First-principles data

crystal; space group; case; method; remark; result
monoclinic Sr5N2Se2; C2/m, no. 12; (110) surface plane, 9.2 Å slab; r2SCAN meta-GGA; -; electron affinity 2.57 eV
Sr3Ag2Ga7; C2/m; -; r2SCAN+SOC; -; DOS within ~0.4 eV of EF 0.358 states/eV per atom
monoclinic Pt3Ni5Ge5Si3; Cm, no. 8; V_{Ge}^{0} (site 2 of 4), supercell size: 32 atoms, reference: pure elements; MACE-MPA-0 (machine-learned potential); -; defect formation energy 1.54 eV
monoclinic Mg2SeTe; Cm, no. 8; In_{Mg} (site 4 of 4), on 1 of 16 sublattice sites; HSE06 hybrid DFT; -; substitution energy E_sub 2.37 eV
tetragonal ZrTiSn; I4/mmm, no. 139; (100) surface plane, 4.0 Å slab; r2SCAN meta-GGA; doubtful; vacuum work function 3.85 eV
monoclinic Pt4SSe4Te3; Cm, no. 8; S_{Pt}^{0} (next to 5 Se and 1 Te), calculated in a cell of 24 atoms; r2SCAN meta-GGA; -; DOS within ~0.4 eV of EF 0.257 states/eV per atom
Hf5TaC2; P3m1; neutral O interstitial, 32-atom cell; HSE06 hybrid DFT; -; DOS within ~0.4 eV of EF 0.459 states/eV per atom
Hf3Ti2S4Se6; -; V_{Ti}^{0} (next to 4 S and 2 Se) in a sheet, calculated in a cell of 30 atoms; HSE06 hybrid DFT; -; theoretical E_LUMO − E_HOMO 0.000 eV
tetragonal CoPtAl2; P4/mmm, no. 123; -; r2SCAN meta-GGA; -; incompressibility 203 GPa
NaZrS2; R-3m; -; PET-OMat-S (machine-learned potential); -; cell volume per atom 20.1 A^3/atom
monoclinic CuMgP2O7; C2/c, no. 15; -; r2SCAN meta-GGA; -; average electron effective mass 1.68 mₑ
orthorhombic LaScHfPt2; F222, no. 22; -; HSE06 hybrid DFT; -; Debye characteristic temperature from elastic data 189.6 K
hexagonal AuCu6Sn5; P-6m2, no. 187; Pt_{Cu} (site 1 of 3), on 1 of 18 sublattice sites; optB88-vdW; -; DOS within ~0.4 eV of EF 0.354 states/eV per atom
CdSe; Fm-3m; Hg substituting for Cd, 1 in 16; HSE06 hybrid DFT; -; substitution energy E_sub 0.95 eV
tetragonal CaMgGe; P4/nmm, no. 129; As_{Ge}, on 1 of 8 sublattice sites; r2SCAN meta-GGA; doubtful: the moment doesn't fit the electron count, so bands are partly filled on this k-mesh; "net spin magnetic moment per cell 0.738 μ_B; maximum site-projected spin moment 0.043 μ_B"
cubic Ba3SrAu4; Im-3m, no. 229; N_{i}^{0}, supercell size: 32 atoms, reference: pure elements; PET-OMAD-S (machine-learned potential); -; defect formation energy 0.44 eV
orthorhombic Nb3MoCN2; Immm, no. 71; (100) surface plane, 8.7 Å slab; r2SCAN meta-GGA; -; DOS within ~0.2 eV of EF 0.480 states/eV per atom
rhombohedral Al5B2P2As5; R3m, no. 160; Si_{Al} (site 2 of 5), on 1 of 15 sublattice sites; DFT (PBEsol); -; substitution energy E_sub 1.23 eV
rhombohedral Pd2AuBi4; R-3m, no. 166; (10-11) surface plane, 11.8 Å slab; DFT-LDA; doubtful; DOS within ~0.2 eV of EF 0.335 states/eV per atom
Ti4C2AsP; P-6m2; -; PET-OMat-S (machine-learned potential); -; ΔHf -0.99 eV/atom
monoclinic Cd2ZnHg3S3Se3; Cm, no. 8; -; r2SCAN meta-GGA; -; "ρ 6.432 g/cc; average nearest-neighbour interatomic distance 2.533 Å; cell parameter a 18.35 Å; cell parameter along the b axis 4.188 Å; lattice constant c 8.463 Å; conventional unit-cell parameter β 103.5 °"
hexagonal ScHfPt4In2; P-6m2, no. 187; -; r2SCAN+SOC; -; DOS within ~0.4 eV of EF 0.484 states/eV per atom
orthorhombic MgNiO2; Pmmm, no. 47; N_{O} (next to 4 Mg and 2 Ni), on 1 of 24 sublattice sites; r2SCAN+rVV10; doubtful: it includes the strain energy of another functional's geometry; substitution energy E_sub 5.10 eV
hexagonal Ca2NCl; P63/mmc, no. 194; (11-20) surface plane, 3.6 Å slab; HSE06 hybrid DFT; -; E_vac − E_VBM 3.34 eV
rhombohedral Pb2ZrTiO6; R3m, no. 160; Ga_{Ti}, on 1 of 4 sublattice sites; HSE06 hybrid DFT; -; "theoretical largest gap near EF 3.868 eV; theoretical E_LUMO − E_HOMO 0.000 eV"
rhombohedral NbNi3; R-3m, no. 166; -; DFT (PBEsol); without LO-TO splitting; highest phonon wavenumber at q = 0 (without LO–TO splitting) 272 cm⁻¹
tetragonal PdCuAl2; P4/mmm, no. 123; V_{Cu}^{0}, calculated in a cell of 32 atoms; TM; -; DOS within ~0.4 eV of EF 0.221 states/eV per atom
monoclinic ZrTiS4; P2/m, no. 10; free-standing 2D crystal, 2L; BEEF-vdW; -; electron affinity 5.99 eV
tetragonal W2Ir9Pt; P4/mmm, no. 123; V_{Pt}^{0}, supercell size: 48 atoms, reference: pure elements; r2SCAN meta-GGA; -; defect formation energy 1.46 eV
Janus SnSSe; -; V_{S}^{0}, supercell size: 27 atoms, reference: pure elements; rev-vdW-DF2; doubtful; defect formation energy 1.62 eV
triclinic MgCdZn8Te10; P1, no. 1; V_{Te}^{0} (site 7 of 10), calculated in a cell of 40 atoms; HSE06 hybrid DFT; -; "theoretical largest gap near EF 2.063 eV; theoretical E_LUMO − E_HOMO 2.063 eV"
triclinic Zn2MnNbO6; P1, no. 1; -; HSE06 hybrid DFT; -; net magnetization 0.40 μB/atom